Calculated properties

[HSE] Zr₄RhGe in I422: mean density of states in a window of roughly ±0.2 eV centred on EF = 0.698 states/eV per atom
[optB88-vdW] BaSrNiSbO₆ in F-43m: volume per atom = 13.1 Å3/atom